First-principles data

According to HSE12, LaPtSi in I4₁md has a lowest zone-centre optic mode frequency (negative when imaginary) of 65.87 cm^-1.